Calculated properties

| Formula | Symmetry | Case | Method | Remark | Result | observed |
|---|---|---|---|---|---|---|
| monoclinic Si5C3Ge2 | Cm | B_C center (site 2 of 3), 11.1% B | r²SCAN | doubtful | DOS near E_F (about ±0.4 eV) 0.081 states/eV per atom | - |
| rhombohedral P4Te3 | R-3m | V_P^0 center (6-fold site), 28-atom cell | PBE+D3(BJ) | - | DOS near E_F (about ±0.4 eV) 0.319 states/eV per atom | - |
| trigonal titanium disulfide | P-3m1 | V_Ti^0 center, 27-atom cell | GFN1-xTB (tight binding) | doubtful: it relaxed to a cell whose proportions differ from the given one's by over 8% | DOS near E_F (about ±0.4 eV) 0.634 states/eV per atom | - |
| RuRhAl2 | P4/mmm | - | GGA-PBE | doubtful | DOS near E_F (about ±0.4 eV) 0.398 states/eV per atom | - |
| trigonal Zr2TaC3 | P-3m1 | - | r²SCAN | - | DOS near E_F (about ±0.4 eV) 0.230 states/eV per atom | - |
| tetragonal MoGeSi | I4mm | W_Mo center, 1 in 9 | GGA-PBE | - | DOS near E_F (about ±0.4 eV) 0.179 states/eV per atom | - |
| trigonal MoSi3C4 | P3m1 | Sb_Si center (site 3 of 3), 1 in 12 | r²SCAN | - | DOS near E_F (about ±0.4 eV) 0.307 states/eV per atom | - |
| trigonal CoPt3Cu2 | P3m1 | - | GGA-PBE | - | DOS near E_F (about ±0.4 eV) 0.787 states/eV per atom; near-E_F spin polarization -34.26 %; largest on-site spin moment 1.887 μ_B | - |
| tetragonal YLuB4C4 | P4/m | Y_Lu^0 center, 40-atom cell | GGA-PBEsol | - | DOS near E_F (about ±0.4 eV) 0.160 states/eV per atom | - |
| rhombohedral BiRuO3 | R3c | - | LDA | doubtful | DOS near E_F (about ±0.4 eV) 0.627 states/eV per atom | - |
| rhombohedral AlNbCSi | R3m | V_Si^0 center, 28-atom cell | GGA-PBEsol | - | DOS near E_F (about ±0.4 eV) 0.335 states/eV per atom | - |
| hexagonal MoPI | P6_3mc | Se_I center, 1 in 8 | LDA | - | DOS near E_F (about ±0.4 eV) 0.300 states/eV per atom | - |
| orthorhombic ordered Ta0.8Nb0.2N | Amm2 | O_N center (site 4 of 5), 10% O | GGA-PBEsol | doubtful | DOS near E_F (about ±0.4 eV) 0.141 states/eV per atom | - |
| trigonal GeSi3C3Sn | P3m1 | Pb_Ge center, 1 in 4 | RPBE | - | DOS near E_F (about ±0.4 eV) 0.188 states/eV per atom | - |
| trigonal HfNbN2 | P3m1 | - | GGA-PBE | doubtful: the average over energy may be far from the value at the Fermi level itself, and can even change the other way | DOS near E_F (about ±0.4 eV) 0.348 states/eV per atom | - |
| Hf2Pd | I4/mmm | - | GGA-PBE | - | DOS near E_F (about ±0.4 eV) 0.666 states/eV per atom | - |
| fcc nickel | - | - | GGA-PBEsol | - | DOS near E_F (about ±0.4 eV) 1.487 states/eV per atom; near-E_F spin polarization -69.95 %; largest on-site spin moment 0.683 μ_B | ordered moment = 0.6 μB (fcc, for Ni, 0 K, neutron diffraction) |
| orthorhombic Ti3CoPt2GeSi2 | Amm2 | - | WC | doubtful: the average over energy may be far from the value at the Fermi level itself, and can even change the other way | DOS near E_F (about ±0.4 eV) 0.724 states/eV per atom | - |
| rhombohedral HfTaC2 | R-3m | H_i^0 center, 28-atom cell | AM05 | - | DOS near E_F (about ±0.4 eV) 0.259 states/eV per atom | - |
| Ti7NbN8 | C2/m | neutral N vacancy (site 3 of 4), 32-atom cell | r²SCAN | - | DOS near E_F (about ±0.4 eV) 0.407 states/eV per atom | - |
| tetragonal InBSb2 | P-4m2 | - | GGA-PBE | - | DOS near E_F (about ±0.4 eV) 0.142 states/eV per atom | - |
| Ru | Fm-3m | - | GGA-PBEsol | - | DOS near E_F (about ±0.4 eV) 1.011 states/eV per atom | - |
| trigonal Ta2NbC3 | P-3m1 | Nb_Ta^0 center, 24-atom cell | GGA-PBE | - | DOS near E_F (about ±0.4 eV) 0.324 states/eV per atom | - |
| HfZr2Ti3N6 | P3m1 | - | r²SCAN | - | DOS near E_F (about ±0.4 eV) 0.368 states/eV per atom | - |
| orthorhombic HfZrNbGeO8 | P222 | - | GGA-PBE | doubtful | DOS near E_F (about ±0.4 eV) 0.225 states/eV per atom | - |
| tetragonal Ti2TaAl5 | P4/mmm | Al_Ta^0 center, 32-atom cell | GGA-PBE | - | DOS near E_F (about ±0.4 eV) 0.523 states/eV per atom | - |
| Sr2TiRuO6 | P4/mmm | H substituting for O (next to 2 Ru), 1 in 24 | r²SCAN | doubtful: the average over energy may be far from the value at the Fermi level itself, and can even change the other way | DOS near E_F (about ±0.4 eV) 0.398 states/eV per atom | - |
| monoclinic Y2Te5 | P2_1/m | P_Te center (site 4 of 5), 1 in 20 | PBE+D3(BJ) | - | DOS near E_F (about ±0.4 eV) 0.269 states/eV per atom | - |
| hexagonal Laves phase ScRu2 | - | Hf_Sc center, 25% Hf | GGA-PBEsol | - | DOS near E_F (about ±0.4 eV) 1.020 states/eV per atom | - |
| ScRh3B | Pm-3m | Ti substituting for Sc, 12.5% Ti | GGA-PBE | - | DOS near E_F (about ±0.4 eV) 0.506 states/eV per atom | - |
| trigonal SnGe6C | P3m1 | In_Sn center, 1 in 4 | GFN1-xTB (tight binding) | - | DOS near E_F (about ±0.4 eV) 0.129 states/eV per atom | - |
| monoclinic ordered Sn1.5Si5.5C | Cm | - | optB88-vdW | - | DOS near E_F (about ±0.4 eV) 0.190 states/eV per atom | - |